DFT results

When a full inhibitor layer of trimethylamine (bound by NMe3 → C3H8N* + ½ H2) on bare Cu(111) (1.48 nm² cell, 2.7 molecules per nm²) is calculated with rev-vdW-DF2//r2SCAN+rVV10 (remark: r2SCAN+rVV10 missed its lab check on layers' densities and losses; the full layer is unfavourable at 200 °C and 100 Pa; this layer may not form), the mean per-molecule reaction energy (ΔE) is 0.33 eV and the re-adsorption reaction energy of the least strongly bound molecule is 0.52 eV.
We ran ωB97M-V//r2SCAN+rVV10 on a full inhibitor layer of chlorotrimethylsilane (bound by SiMe3Cl + H* → SiC3H9* + HCl) on amorphous Al2O3 with 7.2 OH per nm² (1.11 nm² cell, 2.7 molecules per nm²) (remark: r2SCAN+rVV10 missed its lab check on layers' densities and losses; one patch of a glass that a learned potential made; the slab has a lower form) and found that its mean per-molecule reaction energy (ΔE) is -0.45 eV and its re-adsorption reaction energy of the least strongly bound molecule is -0.45 eV.
When a full inhibitor layer of 1,2,4-triazole (bound by triazole → C2H3N3*) on clean (110) surface of molybdenum (2.6 molecules per nm² in a 1.54 nm² surface cell) is calculated with optB88-vdW//r2SCAN+rVV10 (remark: r2SCAN+rVV10 missed its lab check on layers' densities and losses), the mean per-molecule reaction energy (ΔE) is -4.56 eV and the re-adsorption reaction energy of the least strongly bound molecule is -4.33 eV.
When a full inhibitor layer of methoxytrimethylsilane (bound by SiMe3(OMe) → SiC4H11O* + ½ H2) on bare TiN(100) (1.78 nm² cell, 2.2 molecules per nm²) is calculated with rev-vdW-DF2//r2SCAN+rVV10 (remark: r2SCAN+rVV10 missed its lab check on layers' densities and losses; its electronic state is in doubt; this layer may not form), the mean per-molecule reaction energy (ΔE) is -0.69 eV and the re-adsorption reaction energy of the least strongly bound molecule is -0.80 eV.
When a full inhibitor layer of phenol (bound by phenol → C6H5O* + ½ H2) on clean (110) surface of tungsten (2.7 molecules per nm² in a 1.48 nm² surface cell) is calculated with optB88-vdW//r2SCAN+rVV10 (remark: r2SCAN+rVV10 missed its lab check on layers' densities and losses), the mean per-molecule reaction energy (ΔE) is -2.65 eV and the re-adsorption reaction energy of the least strongly bound molecule is -1.59 eV.
We ran rev-vdW-DF2//r2SCAN+rVV10 on a full inhibitor layer of butylsilane (bound by SiH3(nBu) → SiC4H10* + H2) on clean (0001) surface of ruthenium (6.3 molecules per nm² in a 1.57 nm² surface cell) (remark: r2SCAN+rVV10 missed its lab check on layers' densities and losses; some protons have moved) and found that its mean per-molecule reaction energy (ΔE) is -2.13 eV and its re-adsorption reaction energy of the least strongly bound molecule is -1.51 eV.
We ran ωB97M-V//r2SCAN+rVV10 on a full inhibitor layer of pivalic acid (bound by tBuCOOH + OH* → C5H9O2* + H2O) on amorphous SiO2 with 4.1 OH/nm² (2.8 molecules per nm² in a 1.45 nm² surface cell) (remark: r2SCAN+rVV10 missed its lab check on layers' densities and losses; one patch of a glass that a learned potential made; the slab has a lower form) and found that its mean per-molecule reaction energy (ΔE) is -0.13 eV and its re-adsorption reaction energy of the least strongly bound molecule is -0.09 eV.